Computed values

La₅Ag₂Sb (space group I4/mcm), Mg incorporated on the Ag sublattice, 1 of 8 replaced; HSE12; density of states within about 0.4 eV of the Fermi energy: 0.796 states/eV per atom
WC-type molybdenum monocarbide, Ru incorporated on the Mo sublattice, 1 of 18 replaced; r²SCAN+SOC; density of states within about 0.4 eV of the Fermi energy: 0.194 states/eV per atom
Sr5Ge2Si (space group I4/mcm); PBEsol; density of states within about 0.4 eV of the Fermi energy: 0.514 states/eV per atom
Y2PdGa (space group Fm-3m); mBEEF; density of states within about 0.4 eV of the Fermi energy: 0.571 states/eV per atom
ZrNbW₂N₄ (space group P6̄m2); PBEsol; density of states within about 0.4 eV of the Fermi energy: 0.279 states/eV per atom
Ti₄As₃ (space group I4̄3d); TPSS; density of states within about 0.4 eV of the Fermi energy: 0.810 states/eV per atom
Ba₂ZrTaO₆ (space group Fm3̄m); r2SCAN; density of states within about 0.4 eV of the Fermi energy: 0.200 states/eV per atom; arithmetic mean of the Voigt and Reuss shear moduli: 95.45 GPa; Young's modulus (Voigt–Reuss–Hill average): 242.7 GPa; formation energy referenced to the Pm3̄m phases of BaTaO₃ and BaZrO₃: -4.431 meV per atom; Hill-averaged Poisson ratio: 0.272; aggregate compressional wave velocity VP: 6.380 km s⁻¹
Nb5Ni4P4 (space group P-1), As substituting for P, 1 in 8; PBEsol; density of states within about 0.4 eV of the Fermi energy: 0.504 states/eV per atom
Ti₃FeAl₃Si₂ (space group P31m); LDA; density of states within about 0.4 eV of the Fermi energy: 0.763 states/eV per atom
SrLa5In6 (space group Immm); PBEsol; density of states within about 0.4 eV of the Fermi energy: 0.771 states/eV per atom
Zr₂TaMoC₄ (space group P1), Sc incorporated on the Ta sublattice, 1 of 4 replaced; HSE03+SOC; density of states within about 0.4 eV of the Fermi energy: 0.304 states/eV per atom
La₂PdZn (space group P2₁/m), neutral Zn vacancy, 32 atoms/cell; r²SCAN+rVV10; density of states within about 0.4 eV of the Fermi energy: 0.934 states/eV per atom
Sc₂C (discandium carbide) (space group P3̄m1), Ir incorporated on the Sc sublattice, 1 of 18 replaced; r²SCAN+D3(BJ)-ATM+SOC; density of states within about 0.4 eV of the Fermi energy: 0.599 states/eV per atom
MnCo₂Al (space group Fm3̄m), Ni incorporated on the Co sublattice, with 25% nickel; WC; density of states within about 0.4 eV of the Fermi energy: 0.503 states/eV per atom; spin polarization ratio near the Fermi energy: 45.79 %; M_tot per cell: 8.886 μ_B; largest local spin magnetic moment μ_spin: 2.781 μ_B
NiB₄ (space group R3̄m); r²SCAN+SOC; density of states within about 0.4 eV of the Fermi energy: 0.164 states/eV per atom
PtNiCu₆ (space group C2/m), neutral Pt-on-Cu antisite (next to 8 Cu, 3 Ni and 1 Pt), 32 atoms/cell; PBEsol; density of states within about 0.4 eV of the Fermi energy: 0.571 states/eV per atom
NbAgIn₂ (space group P4/mmm), Li incorporated on the Ag sublattice, 1 of 8 replaced; r2SCAN; density of states within about 0.4 eV of the Fermi energy: 0.315 states/eV per atom
W₂V₂S₅Se₃ (space group P3m1), neutral vanadium vacancy (next to 6 S), 36 atoms/cell; optB88-vdW; density of states within about 0.4 eV of the Fermi energy: 0.240 states/eV per atom; largest local spin magnetic moment μ_spin: 0.904 μ_B
HfTiCu (space group P4/mmm); SG4; density of states within about 0.4 eV of the Fermi energy: 0.714 states/eV per atom
Ru₃CuAl₆ (space group Amm2); HSE06; density of states within about 0.4 eV of the Fermi energy: 0.258 states/eV per atom
Nb6WIr (space group Amm2), neutral H interstitial, 32-atom cell; HSE12s; density of states within about 0.4 eV of the Fermi energy: 0.548 states/eV per atom
ZrPdAs (space group P31m); PBEsol; density of states within about 0.4 eV of the Fermi energy: 0.587 states/eV per atom
CaNb₃O₈ (space group Cm); MVS; density of states within about 0.4 eV of the Fermi energy: 0.257 states/eV per atom
SrCu₃O₄ (space group Pm3̄n); r²SCAN+SOC; density of states within about 0.4 eV of the Fermi energy: 0.411 states/eV per atom
ordered Ge₁.₅Si₁.₅C₂ (space group C2); vdW-DF2; density of states within about 0.4 eV of the Fermi energy: 0.116 states/eV per atom
RhPtGe (space group F4̄3m); rev-vdW-DF2; density of states within about 0.4 eV of the Fermi energy: 0.357 states/eV per atom
Sc₂RhGa₈ (space group P4/mmm), neutral Sc vacancy, 33 atoms/cell; r²SCAN+D3(BJ)-ATM; density of states within about 0.4 eV of the Fermi energy: 0.324 states/eV per atom
Mg2Rh6C (space group Fm-3m), B substituting for C, 1 in 4; PBEsol; density of states within about 0.4 eV of the Fermi energy: 0.769 states/eV per atom
TiCoAl₅ (space group P4/mmm); SCAN; density of states within about 0.4 eV of the Fermi energy: 0.393 states/eV per atom
PtAg₅ (space group P4/mmm); HSE12s; density of states within about 0.4 eV of the Fermi energy: 0.277 states/eV per atom
TiAgAl2 (space group I-4m2), neutral Al-on-Ag antisite, 36-atom cell; PBEsol; density of states within about 0.4 eV of the Fermi energy: 0.769 states/eV per atom
Ti₃Ru₂Au (space group P4/mmm), neutral Ti-on-Au antisite, 24 atoms/cell; r2SCAN; density of states within about 0.4 eV of the Fermi energy: 0.735 states/eV per atom